First-principles data

Q: What does r2SCAN give for W diffusion in bulk hcp Ru (remark: this method missed its lab check)?
A: The W_Ru–V_Ru pair migration barrier is 2.46 eV.